With DFT-PBEsol, we obtain for neutral W on the Nb site (site 2 of 3) in W3Nb5 [#123] (Nb-rich limit, 32-atom supercell) a defect formation energy of -0.03 eV.
With PET-MAD-S 1.6 (machine-learned potential), we obtain for In8N4P2SbAs [#1] a formation enthalpy of 0.03 eV atom⁻¹.